First-principles data

| Formula | Space group | Case | Method | Result |
|---|---|---|---|---|
| CaPtSi | P213 | - | hybrid DFT (HSE06) | density of states within about 0.4 eV of the Fermi level 0.196 states/eV per atom |
| Ce4Cu4O4Te3S | I4mm | - | DFT-PBEsol | net magnetic moment 0.25 μB/atom |
| CdAl4Sb4S | R3m | - | SevenNet-0 (machine-learned potential) | lowest optical phonon at the zone centre (negative if imaginary) 29.52 cm⁻¹ |
| Ga5N2PAs2 | Cm | neutral N vacancy (site 1 of 2), 30-atom cell, from the pure elements | DFT (r2SCAN) | formation energy 1.23 eV |
| TaCrB4 | P6/mmm | Cu_Cr, substitution level 1/4 | DFT-PBEsol | density of states within about 0.4 eV of the Fermi level 0.367 states/eV per atom; spin polarisation near the Fermi level 24.84 %; net spin moment of the cell 4.634 μB; largest spin moment on one atom 1.498 μB |
| AgCuF6 | R-3 | Zn_Cu, substitution level 1/4 | hybrid DFT (HSE06) | calculated widest gap near the Fermi level 1.140 eV; calculated gap between filled and empty levels 0.000 eV; net spin moment of the cell 1 μB; largest spin moment on one atom 1.244 μB |
| ScGaAlN3 | Cmc21 | neutral Sc_i, 24-atom supercell, referenced to the pure elements | DFT (r2SCAN) | formation energy 4.53 eV |
| ScGaO3 | P63cm | - | DFT-PBEsol | mean electron effective mass 0.43 m_e |
| Y2ZrSb3 | I4/mmm | (110) surface, 12.0 Å film | DFT (LDA) | density of states within about 0.2 eV of the Fermi level 0.344 states/eV per atom |
| Pt4Ni3Al2 | C2/m | neutral Va_Ni (next to 4 Al and 8 Pt), 36-atom supercell, referenced to the pure elements | PET-OMat-S (machine-learned potential) | formation energy 0.57 eV |
| Y4Au3Al | Pmm2 | Cd_Au (site 1 of 3), substitution level 1/12 | MACE-MPA-0 (machine-learned potential) | substitution energy 1.25 eV |
| PbCO2Cl | C2/m | (110)-oriented surface, t_film = 12.4 Å | HSE12s | calculated smallest direct gap 4.775 eV |